First-principles data

We ran r2SCAN+rVV10 on WOCl3 (Immm) and found that its energy of formation is -1.48 eV per atom. In experiments on WOCl3 (phase not stated), the formation enthalpy is -694.1 kJ/mol (single crystal).
We ran PBEsol on Rb₃Sc₂CrO₆ (C2/m) and found that its energy of formation is -2.38 eV per atom.
We ran r2SCAN on EuO(OH) (R3̄m) and found that its energy of formation is -2.37 eV per atom.
We ran r2SCAN on Ni₃ZnGa₂ (P3̄m1) and found that its energy of formation is -0.35 eV per atom.